First-principles data

Calculations on the reaction Si-H + H2S → Si-SH + H2 of one molecule with one Si-H bond in hydrogenated amorphous silicon-carbon alloy (a-SiC:H) with 42 at.% H (model composition Si₄₀C₄₄H₆₀) (at one 1.49 Å bond picked for a low transition state, with the attacked Si bonded to 1 H and 3 C, and the leaving H to 1 Si, with the molecule beside it, before it reacts) with r²SCAN+rVV10 (remark: the glass is a bond-switching model) yield a Bader charge on the attacked Si atom of 2.72 e, a leaving H Bader charge of -0.67 e, a net atomic charge of the molecule's S from Bader analysis of 0.06 e and a Bader charge of the transferred hydrogen of -0.02 e.

Calculations on the reaction Si-N + HCl → Si-Cl + H-N of one molecule with one Si-N bond in Si₂N₂O in non-crystalline form (at one 1.72 Å bond picked for a low transition state, with the attacked Si bonded to 1 O and 3 N, and the leaving N to 3 Si at angles of 87° and 122° to the bond, at the transition state) with r²SCAN+rVV10 (remark: a learned potential made the glass; the highest of 2 saddles; the attacked bond doesn't fully break) yield a Bader charge on the attacked Si atom of 3.13 e, a leaving N Bader charge of -2.17 e, a net atomic charge of the molecule's Cl from Bader analysis of -0.61 e and a Bader charge of the transferred hydrogen of 0.43 e.

Calculations on the reaction Si-H + H2 → Si-H + H2 of one molecule with one Si-H bond in silicon-rich hydrogenated amorphous silicon nitride (SiN:H) with 13% H (modelled as Si52N56H16) (at one 1.49 Å bond picked as typical, with the attacked Si bonded to 1 H, 1 N and 2 Si, and the leaving H to 1 Si, with the molecule beside it, before it reacts) with r²SCAN+rVV10 (remark: the glass is a bond-switching model) yield a Bader charge on the attacked Si atom of 1.42 e, a leaving H Bader charge of -0.66 e, a Bader charge q of the attacking H from the incoming molecule of 0.00 e and a Bader charge of the transferred hydrogen of -0.03 e.

With r²SCAN+rVV10, we obtain for the reaction Si-C + HBr → Si-Br + H-C of one molecule with one Si-C bond in organosilicate glass (SiCOH) with 25% of the bridging O atoms replaced by CH₂ (Si₃₂C₁₆O₄₈H₃₂ supercell) (at one 1.87 Å bond picked for a low transition state, with the attacked Si bonded to 2 O and 2 C, and the leaving C to 2 H and 2 Si at angles of 108°, 108° and 120° to the bond, before the molecule comes) (remark: the glass is a bond-switching model) a Bader charge on the attacked Si atom of 3.03 e and a leaving C Bader charge of -1.44 e.

Calculations on the reaction Si-CH3 + HBr → Si-Br + CH4 of one molecule with one Si-CH3 bond in porous OSG low-k dielectric (SiCOH) with Si:CH3 = 3:2 (represented by Si₂₇C₁₈O₄₅H₅₄) (at one 1.84 Å bond picked for a low transition state, with the attacked Si bonded to 3 O and 1 C, and the leaving C to 3 H and 1 Si at angles of 111°, 111° and 112° to the bond, in the product) with r²SCAN+rVV10 (remark: the glass is a bond-switching model) yield a Bader charge on the attacked Si atom of 3.15 e and a net atomic charge of the molecule's Br from Bader analysis of -0.71 e.

With r²SCAN+rVV10, we obtain for the reaction Si-O + H2S → Si-SH + H-O of one molecule with one Si-O bond in amorphous HfSiO4 (at one 1.62 Å bond picked as typical, with the attacked Si bonded to 4 O, and the leaving O to 2 Si at an angle of 138° to the bond, at the transition state) (remark: a learned potential made the glass) a Bader charge on the attacked Si atom of 3.16 e, a leaving O Bader charge of -1.53 e, a net atomic charge of the molecule's S from Bader analysis of -0.44 e and a Bader charge of the transferred hydrogen of 0.49 e.

Calculations on the reaction Si-Si + H2 → Si-H + H-Si of one molecule with one Si-Si bond in non-crystalline SiOₓ of composition x = 1.5 (Si₄₄O₆₆ cell) (at one 2.41 Å bond picked as typical, with the attacked Si bonded to 4 Si, and the leaving Si to 2 O and 2 Si at angles of 102°, 110° and 118° to the bond, with the molecule beside it, before it reacts) with r²SCAN+rVV10 (remark: the glass is a bond-switching model) yield a Bader charge on the attacked Si atom of 0.26 e, a leaving Si Bader charge of 1.82 e, a Bader charge q of the attacking H from the incoming molecule of 0.00 e and a Bader charge of the transferred hydrogen of 0.00 e.